{"compound": "W replacing Al at the θ-CuAl2(001)/WC-type TaN(0001) coincidence interface (Al-terminated CuAl2, Ta-terminated TaN)", "system": "substituting on the most open Al site, one solute atom per 1.08 nm², matched at 3:15 surface cells, rotated by 15°, TaN strained by 0.1% and -3.7%", "method": "DFT-r2SCAN", "remark": "not checked against measurements; an idealized interface, with no sites tried inside the TaN", "segregation energy from a substitutional site in bulk CuAl2 (negative if bound) [eV]": -0.40}
{"compound": "Zr on a Cu site at the Σ5 (310)[001] symmetric tilt grain boundary of θ-phase CuAl2", "system": "areal solute density 1/0.91 nm⁻²", "method": "RPBE", "remark": "not checked against measurements; a lower, rearranged form isn't counted; may depend strongly on the coverage", "segregation energy from a substitutional site in bulk CuAl2 (negative if bound) (most stable site) [eV]": -1.08}
{"compound": "Cu-site Sn at the Al-terminated θ-CuAl2(001)–BLG coincidence interface", "system": "1 solute per 1.08 nm², 3:20 surface-cell coincidence, twist 15°, graphene strain 3.5% and -0.4%", "method": "RPBE+D4", "remark": "not checked against measurements; an idealized interface, with no sites tried inside the graphene; its dispersion energy is unsure; its electronic state is unsure", "segregation energy from a substitutional site in bulk CuAl2 (negative if bound) (most stable site) [eV]": -1.26}